Simulation summary

Calculations on Nb on Hf's site next to a vacancy of O in monoclinic HfO2 in P21/c (charge -3, spin 1, on the O site with 3 Hf at a mean 2.08 Å, about C1 symmetry, nucleus: Hf with 6 O at 2.11 to 2.46 Å and 1 Nb at 2.78 Å, 2.78 Å from the atom with the most spin) with DFT-HSE06 (remark: hardly checked against measurements for such a metal; the ground state is unsure; the isotropic part lacks core polarization) yield a ¹⁷⁷Hf HFC principal value A_ii (lowest in magnitude) of 56.3 MHz, a principal component of A(¹⁷⁷Hf) with the second-largest magnitude of 62.4 MHz and a principal component of A(¹⁷⁷Hf) with the largest absolute value of 71.4 MHz.